First-principles data

interstitial O at the (110) twin boundary in MnP-type NiSi, 1.47 solute atoms per nm²
functional: RPBE
remark: not checked against measurements
segregation energy from the same sort of site in bulk NiSi (negative if bound) (most stable site): -0.64 eV